Calculated properties

We ran MS-PBEl on W4Te7S [Pm] (remark: doubtful: it includes the strain energy of another functional's geometry) and found that its WTe₂–WS₂ mixing energy (Pmn21 endmembers as reference) is 33.76 meV per atom.